Calculated properties

With LDA, we obtain for monoclinic (P21/c) ZrO$_2$ with Y on 6.25% and Sc on 6.25% of cation sites and compensating vacancies on 3.12% of O sites (zero stress, one Zr$_{28}$Y$_2$Sc$_2$O$_{62}$ special quasirandom structure (SQS)) (remark: not checked against measurements; a more distorted form of the stress-free polar phase is lower) an energy difference from the polar Pca2_1 phase, E − E(Pca2_1) of -28.5 meV per formula unit.

With r²SCAN, we obtain for Zn-doped tetragonal (P42/nmc) Hf$_{0.5}$Zr$_{0.5}$O$_2$ with Zn on 6.25% of cation sites and compensating vacancies on 3.12% of O sites (zero stress, one Hf$_{15}$Zr$_{15}$Zn$_2$O$_{62}$ special quasirandom structure (SQS)) (remark: the same calculation in r2SCAN+rVV10 missed its lab check) an energy difference from the polar Pca2_1 phase, E − E(Pca2_1) of 9.7 meV per formula unit.

With r²SCAN, we obtain for monoclinic (P21/c) HfO$_2$ with Y on 6.25% and Sc on 6.25% of cation sites and compensating vacancies on 3.12% of O sites (zero stress, one Hf$_{28}$Y$_2$Sc$_2$O$_{62}$ special quasirandom structure (SQS)) (remark: not checked against measurements) an energy difference from the polar Pca2_1 phase, E − E(Pca2_1) of -51.0 meV per formula unit.

Calculations on monoclinic (P21/c) HfO2 with Ti on 12.5% of the cation sites (stress-free, one quasi-random Hf28Ti4O64 cell) with GGA-PBEsol (remark: not checked against measurements) yield an energy difference from the polar Pca2_1 phase, E − E(Pca2_1) of -68.1 meV per formula unit.

With GGA-PBEsol, we obtain for La/Ta co-doped tetragonal HfO$_2$ (P42/nmc) with 3.12% La and 3.12% Ta on the cation sites (zero stress, one Hf$_{30}$LaTaO$_{64}$ special quasirandom structure (SQS)) (remark: the same calculation in r2SCAN+rVV10 missed its lab check; the tetragonal cell is distorted, and is tetragonal only on average) an energy difference from the polar Pca2_1 phase, E − E(Pca2_1) of 61.0 meV per formula unit.

Calculations on monoclinic (P21/c) ZrO2 with Ba on 3.12% of the cation sites and compensating vacancies on 1.56% of the O sites (stress-free, one quasi-random Zr31BaO63 cell) with GGA-PBEsol (remark: not checked against measurements) yield an energy difference from the polar Pca2_1 phase, E − E(Pca2_1) of -37.0 meV per formula unit.

Calculations on lanthanum–cerium co-doped tetragonal ZrO$_2$ (P42/nmc), on 6.25% and 3.12% of cation sites respectively, with 1.56% of O sites vacant as compensation (zero stress, one Zr$_{29}$La$_2$CeO$_{63}$ special quasirandom structure (SQS)) with HSE06 on r2SCAN+rVV10 geometries (remark: the same calculation in r2SCAN+rVV10 missed its lab check) yield an energy difference from the polar Pca2_1 phase, E − E(Pca2_1) of 1.0 meV per formula unit.

With HSE06 on r2SCAN+rVV10 geometries, we obtain for O-deficient, Be-doped monoclinic Hf$_{0.5}$Zr$_{0.5}$O$_2$ (P21/c), 9.38% of cation sites holding Be and 4.69% of O sites empty for charge neutrality (zero stress, one Zr$_{15}$Hf$_{14}$Be$_3$O$_{61}$ special quasirandom structure (SQS)) (remark: not checked against measurements) an energy difference from the polar Pca2_1 phase, E − E(Pca2_1) of -78.2 meV per formula unit.

Calculations on monoclinic P21/c ZrO$_2$ with 12.5% of the cation sites substituted by Nb and 3.12% left vacant for charge compensation (zero stress, one Zr$_{27}$Nb$_4$O$_{64}$ special quasirandom structure (SQS)) with HSE06 on r2SCAN+rVV10 geometries (remark: not checked against measurements) yield an energy difference from the polar Pca2_1 phase, E − E(Pca2_1) of -69.4 meV per formula unit.

With HSE06 on r2SCAN+rVV10 geometries, we obtain for O-deficient, La-doped monoclinic HfO$_2$ (P21/c), 6.25% of cation sites holding La and 1.56% of O sites empty for charge neutrality (zero stress, one Hf$_{30}$La$_2$O$_{63}$ special quasirandom structure (SQS)) (remark: not checked against measurements) an energy difference from the polar Pca2_1 phase, E − E(Pca2_1) of -39.8 meV per formula unit.

Calculations on O-deficient, Fe-doped monoclinic Hf$_{0.5}$Zr$_{0.5}$O$_2$ (P21/c), 18.8% of cation sites holding Fe and 4.69% of O sites empty for charge neutrality (zero stress, one Hf$_{13}$Zr$_{13}$Fe$_6$O$_{61}$ special quasirandom structure (SQS)) with r²SCAN (remark: not checked against measurements; an electronic state is unsure) yield an energy difference from the polar Pca2_1 phase, E − E(Pca2_1) of -70.4 meV per formula unit.

With r2SCAN+rVV10, we obtain for monoclinic (P21/c) ZrO2 with Y on 6.25% of the cation sites, Si on 3.12% of the cation sites and compensating vacancies on 1.56% of the O sites (stress-free, one quasi-random Zr29Y2SiO63 cell) (remark: not checked against measurements) an energy difference from the polar Pca2_1 phase, E − E(Pca2_1) of -20.7 meV per formula unit.

Calculations on m-phase Hf$_{0.5}$Zr$_{0.5}$O$_2$ (P21/c), Al dopant at 6.25% of cation sites, O vacancies at 1.56% (charge-compensating) and 1.56% (uncompensated) of O sites (zero stress, one Hf$_{15}$Zr$_{15}$Al$_2$O$_{62}$ special quasirandom structure (SQS)) with r²SCAN (remark: not checked against measurements) yield an energy difference from the polar Pca2_1 phase, E − E(Pca2_1) of -30.3 meV per formula unit.

With HSE06 on r2SCAN+rVV10 geometries, we obtain for HfO$_2$:Zr (50 cat%) in the monoclinic P21/c phase (zero stress, one Hf$_{16}$Zr$_{16}$O$_{64}$ special quasirandom structure (SQS)) (remark: not checked against measurements) an energy difference from the polar Pca2_1 phase, E − E(Pca2_1) of -65.6 meV per formula unit.

With HSE06 on r2SCAN+rVV10 geometries, we obtain for Gd-doped tetragonal (P42/nmc) Hf$_{0.5}$Zr$_{0.5}$O$_2$ with Gd on 12.5% of cation sites and compensating vacancies on 3.12% of O sites (zero stress, one Hf$_{14}$Zr$_{14}$Gd$_4$O$_{62}$ special quasirandom structure (SQS)) (remark: the same calculation in r2SCAN+rVV10 missed its lab check; the tetragonal cell is distorted, and is tetragonal only on average; nearer to cubic than to tetragonal) an energy difference from the polar Pca2_1 phase, E − E(Pca2_1) of -19.2 meV per formula unit.

With LDA, we obtain for O-deficient, N-doped tetragonal HfO$_2$ (P42/nmc) with 9.38% N on anion sites and 4.69% compensating vacancies on O sites (Hf$_{32}$O$_{55}$N$_6$ supercell, cell shape and volume relaxed to zero stress) (remark: the same calculation in r2SCAN+rVV10 missed its lab check) an energy difference from the polar Pca2_1 phase, E − E(Pca2_1) of -24.4 meV per formula unit.

With r2SCAN+rVV10, we obtain for Ga/Nb-codoped Hf$_{0.5}$Zr$_{0.5}$O$_2$ in the antipolar Pbca phase, 12.5 cation% Ga and 12.5 cation% Nb (zero stress, one Hf$_{12}$Zr$_{12}$Ga$_4$Nb$_4$O$_{64}$ special quasirandom structure (SQS)) (remark: not checked against measurements) an energy difference from the polar Pca2_1 phase, E − E(Pca2_1) of 14.6 meV per formula unit.

Calculations on O-deficient, La-doped monoclinic HfO$_2$ (P21/c), 18.8% of cation sites holding La and 4.69% of O sites empty for charge neutrality (zero stress, one Hf$_{26}$La$_6$O$_{61}$ special quasirandom structure (SQS)) with GGA-PBEsol (remark: not checked against measurements; the polar phase is strongly distorted) yield an energy difference from the polar Pca2_1 phase, E − E(Pca2_1) of 4.3 meV per formula unit.

With r²SCAN, we obtain for Sc/Ta co-doped orthorhombic Pbcn ZrO$_2$ with 6.25% Sc and 6.25% Ta on the cation sites (zero stress, one Zr$_{28}$Sc$_2$Ta$_2$O$_{64}$ special quasirandom structure (SQS)) (remark: not checked against measurements) an energy difference from the polar Pca2_1 phase, E − E(Pca2_1) of 51.9 meV per formula unit.

With GGA-PBEsol, we obtain for antipolar Pbca-Hf$_{0.5}$Zr$_{0.5}$O$_2$ with 6.25% of the host cations replaced by cerium (zero stress, one Hf$_{15}$Zr$_{15}$Ce$_2$O$_{64}$ special quasirandom structure (SQS)) (remark: not checked against measurements) an energy difference from the polar Pca2_1 phase, E − E(Pca2_1) of -9.8 meV per formula unit.

Calculations on O-deficient, Cd-doped monoclinic ZrO$_2$ (P21/c), 9.38% of cation sites holding Cd and 4.69% of O sites empty for charge neutrality (zero stress, one Zr$_{29}$Cd$_3$O$_{61}$ special quasirandom structure (SQS)) with GGA-PBEsol (remark: not checked against measurements; the polar phase is strongly distorted) yield an energy difference from the polar Pca2_1 phase, E − E(Pca2_1) of -43.1 meV per formula unit.

Calculations on monoclinic (P21/c) ZrO2 with uncompensated vacancies on 6.25% of the O sites (stress-free, Zr32O60 cell) with r2SCAN+rVV10 (remark: not checked against measurements) yield an energy difference from the polar Pca2_1 phase, E − E(Pca2_1) of -23.0 meV per formula unit.

With r2SCAN+rVV10, we obtain for monoclinic ZrO$_2$, space group P21/c, with Ga on 3.12% and Ta on 3.12% of cation sites (zero stress, one Zr$_{30}$GaTaO$_{64}$ special quasirandom structure (SQS)) (remark: not checked against measurements) an energy difference from the polar Pca2_1 phase, E − E(Pca2_1) of -34.1 meV per formula unit.

With LDA, we obtain for monoclinic (P21/c) ZrO2 with Zn on 9.38% of the cation sites and compensating vacancies on 4.69% of the O sites (stress-free, one quasi-random Zr29Zn3O61 cell) (remark: not checked against measurements) an energy difference from the polar Pca2_1 phase, E − E(Pca2_1) of -32.8 meV per formula unit.